| Compound | Space group | Method | Result |
|---|---|---|---|
| Ba2GdNiO6 | Fm-3m | r2SCAN+U | largest atomic moment 6.80 μB; magnetisation 0.08 T; size of the spin polarisation at Fermi level 100 %; lead of parallel spins over the best other order -13 meV per magnetic atom |
| HgPt2I6 | C2/c | r2SCAN+rVV10 | density 6.76 g/cm³; energy above competing phases 43 meV/atom; cohesive energy 2.59 eV/atom |